When Ga5As4P (Imm2) is calculated with GLLB-SC, the hole mass (harmonic mean over directions) is 0.138 m_e. We ran PET-OMat-S (machine-learned potential) on CrFe2ScN (P4/mmm) and found that its shear modulus (Hill average) is 72.64 GPa, its Young's modulus (Hill average) is 179.7 GPa, its highest zone-centre vibration of the computed cell is 633.0 cm⁻¹, its Poisson's ratio (Hill average) is 0.237, its longitudinal speed of sound in a polycrystal is 5.782 km/s and its transverse speed of sound in a polycrystal is 3.394 km/s. When TaZn2 (Immm) (on the lattice of TaPd2) is calculated with r²SCAN+SOC, the computed band gap is 0.00 eV. We ran DFT (r2SCAN) on BaAl2Zn2 (I4/mmm) and found that its volume is 22.2 Å³ per atom.